Computed values

When a neutral Ca-site vacancy (VCa) in a sheet of CaH2O2 (35-atom supercell) is calculated with GGA-PBE, the thickness excluding van der Waals radii is 4.273 Å, the average outward displacement of the defect's nearest neighbors is 0.064 Å and the maximum host-atom displacement Δr_max is 1.113 Å.
We ran GGA-PBEsol on C2GeSi3 (I-4m2) and found that its volume is 13.1 Å3/atom.